Simulation summary

When Hg3CdS4 (I-42m) is calculated with r2SCAN+rVV10, the volume is 25.4 Å³/atom.

When Rb3TlF4 (Pm-3m) is calculated with r²SCAN, the density is 5.04 g/cm³, the energy above competing phases is 11 meV/atom and the cohesive energy is 3.59 eV/atom.

When NaV2O5 (Pnma) is calculated with r²SCAN, the formation energy is -2.57 eV/atom.

When BaPb2F6 (I4/mmm) is calculated with r2SCAN+U, the shear modulus is 25 GPa and the Young's modulus is 66 GPa.